Simulation summary

platinum oxide (Pt3O8) [R-3, #148], (0001)-plane biaxial strain: -1% / PET-OMAD-S (machine-learned potential) / strain energy per atom: 2.078 meV/atom / mean in-plane normal stress in the tension-positive convention: -3.250 GPa
Ag2Mo2O7 [P-1], +1% biaxial strain in the (100) plane / r²SCAN / strain energy per atom: 0.605 meV/atom / mean in-plane normal stress in the tension-positive convention: 0.707 GPa
Ti-Co-Ru-Al compound Ti3Co3RuAl [C222_1, #20], under +4.5% shear between [100] and [010] / CHGNet 0.3.0 (machine-learned potential) / strain energy per atom: 3.405 meV/atom / shearing stress: 1.383 GPa
AsGa5Sb4 [I-4, #82], (110)-plane biaxial strain: +0.75% / r²SCAN / strain energy per atom: 0.963 meV/atom / mean in-plane normal stress in the tension-positive convention: 0.823 GPa
cobalt platinum palladium silicide (CoPtPd2Si5) [P3m1, #156], +1.5% strain applied along the [0001] axis / PET-MAD-S 1.6 (machine-learned potential) / strain energy per atom: 1.394 meV/atom / uniaxial stress (tension positive): 1.626 GPa
silver cadmium aluminum selenide (AgCd2AlSe4) [Cm, #8], -3% strain applied along the [100] axis / r²SCAN / strain energy per atom: 3.109 meV/atom / uniaxial stress (tension positive): -1.124 GPa
titanium monosilicide [Cmmm, #65], uniaxially strained by +1.5% along [001], zero transverse strain / MACE-MPA-0 (machine-learned potential) / strain energy per atom: 2.494 meV/atom / uniaxial stress (tension positive): 3.628 GPa
Ti-Pt-Ni-Al compound Ti4PtNiAl6 [Imm2, #44], (001)-plane biaxial strain: -0.5% / MACE-MPA-0 (machine-learned potential) / strain energy per atom: 0.415 meV/atom / mean in-plane normal stress in the tension-positive convention: -0.884 GPa
Ti-Cu-Al compound Ti2CuAl2 [I4mm, #107], +2% (001) biaxial strain, out-of-plane dimension fixed / PET-MAD-S 1.6 (machine-learned potential) / strain energy per atom: 8.991 meV/atom / mean in-plane normal stress in the tension-positive convention: 4.563 GPa
Nb-V-Mo compound Nb2V3Mo [R-3m, #166], (0001)-plane biaxial strain: -3% / r²SCAN / strain energy per atom: 26.41 meV/atom / mean in-plane normal stress in the tension-positive convention: -9.156 GPa
AsO6SbU, nanosheet, biaxial strain ε∥ = +3% / PET-OMat-S (machine-learned potential) / strain energy per atom: 9.293 meV/atom / average in-plane stress (tensile positive): 1.513 N/m
BaScRhO6 [P-31c], -2% biaxial strain in the (0001) plane / PET-OMat-S (machine-learned potential) / strain energy per atom: 6.306 meV/atom / mean in-plane normal stress in the tension-positive convention: -3.190 GPa